First-principles data

DD-PBE0 predicts that NbBi2KO6 (R3) has a calculated band gap of 4.36 eV.